Computed values

Crystal & Symmetry & Case & Method & Surface energy [J/m²] \\
\hline
rhombohedral F3 Nb1 O3 Se1 & No. 148 & (0001) face & r²SCAN+rVV10 & 0.1 \\
tetragonal Be1 Cd2 Mg1 S4 & No. 82 & (110) face & r²SCAN+rVV10 & 0.7 \\
tetragonal Ga10 Mg1 Mo5 Zn4 & No. 87 & (120) face & r2SCAN & 1.8 \\
tetragonal Ca7 Cu8 O16 Zn1 & No. 99 & (102) face & r2SCAN & 1.1 \\
orthorhombic B6 Mg2 Rh1 & No. 55 & (021) face & r2SCAN & 2.0 \\
triclinic Br11 V1 Zr6 & No. 2 & (11-1) face & r²SCAN+rVV10 & 0.2 \\
rhombohedral Ba1 Se2 Sr3 Te2 & No. 166 & (01-18) face & r2SCAN & 0.3 \\
monoclinic zinc titanium nitride & No. 9 & (010) face & r²SCAN+rVV10 & 1.8 \\
perovskite yttrium scandate & - & (100) face & r2SCAN & 1.5 \\
orthorhombic Cu1 I3 Li2 & No. 36 & (010) face & r²SCAN+rVV10 & 0.2 \\
monoclinic Cu2 Hg1 Se3 Sn1 Te1 & No. 8 & (001) face & r²SCAN+rVV10 & 0.4 \\
monoclinic Sb3 Se6 Y1 & No. 11 & (10-1) face & r²SCAN+rVV10 & 0.3 \\